With HSE06-D3(BJ)//r2SCAN+rVV10, we obtain for the reaction AsH2C(CH3)3(g) → AsHC(CH3)3* + H* (dissociative adsorption) at the two atoms of one dimer (bare Ge and bare Ge) on otherwise H-saturated Ge(001)(2×1) (lateral cell area of 2.56 nm²) (remark: not checked against measurements) a ΔE_ads before reaction (negative if bound) of -1.41 eV and a product energy referenced to the separated reactants of -2.23 eV. With harmonic transition-state theory on optB88-vdW//rev-vdW-DF2, we obtain for the elementary step CH3CHOH* + * → CH2CHOH* + H* on Ir(111) (remark: the same calculation in rev-vdW-DF2 missed its lab check on barriers) a lg(k_fwd/s⁻¹) at 200 °C of 6.5, a lg(k_fwd/s⁻¹) at 300 °C of 7.6, a lg(k_fwd/s⁻¹) at 400 °C of 8.3 and a lg(k_rev/s⁻¹) at 300 °C, site-normalised, unit coverages of 5.9. Calculations on B19 MoRh with RPBE (remark: not checked against measurements; the lattice has imaginary phonons at 295 K in one or more functionals) yield a G/A (ballistic) across (001) of 0.927 ×10¹⁵ S/m², a G/A (ballistic) across (100) of 1.06 ×10¹⁵ S/m², a G/A (ballistic) across (010) of 1.24 ×10¹⁵ S/m², a G/A (ballistic) across (110) of 1.26 ×10¹⁵ S/m², a G/A (ballistic) across (101) of 1.07 ×10¹⁵ S/m² and a G/A (ballistic) across (011) of 1.20 ×10¹⁵ S/m². Calculations on the gas-phase abstraction Ir(MeCp)(cod) + H → Ir(cyclo[CH2CH2CHCHCH2CHCHCH])(MeCp) + H2 (cod: 1,5-cyclooctadiene) with ωB97X-D3(BJ) yield a R_C–H (reacting bond in reactant 1) of 1.11 Å, a BO_Mayer(C–H) of the reacting bond in reactant 1 of 0.93, a Hirshfeld charge of Ir in the first reactant of 0.19 e and a Hirshfeld charge of the reaction-site C atom in the first reactant of -0.08 e. With r2SCAN with semicore states, we obtain for an O atom (bonded to 1 In and 2 Ga at 1.82 to 2.19 Å) in amorphous InGaZnO4 (defect-free, quenched sample 7) (remark: such values missed their lab check; a learned potential made the glass) a ¹⁷O quadrupolar coupling constant C_Q of 4.99 MHz. Calculations on InGaZnO4 in the R3m structure with 25% Si occupancy of the Zn positions (dopant density 3.1×10²¹ cm⁻³) (crystal with separate Ga and Zn layers, neutral dopants in a periodic supercell, undoped r2SCAN lattice parameters, without SOC) with r2SCAN (remark: not checked against measurements) yield a CBM shift upon doping, with host-core alignment of -0.265 eV, a band-unfolding weight of the CBM state of 95 % and a Si-projected weight of the conduction-band edge of 1.6 %. With ωB97M-V with measured sublimation enthalpies, we obtain for the reaction MoO2I2(g) + H2O(g) → Mo(s) + 3/2 O2(g) + 2 HI(g) (remark: this method missed its lab check) a ΔH(298 K) of reaction of 6.19 eV. With r2SCAN + a Boltzmann size-effect model, we obtain for alpha-ThSi2-type lanthanum disilicide ((100) surface orientation, in-plane transport direction orthogonal to [010], no grain boundaries, purely diffuse surface scattering) (remark: not checked against measurements; its bulk resistivity comes from a calculation that missed its lab check) a 295 K resistivity of a 5 nm-thick film of 42.1 μΩ·cm, a 295 K resistivity of a 10 nm-thick film of 32.7 μΩ·cm and a 295 K resistivity of a 20 nm-thick film of 28.1 μΩ·cm.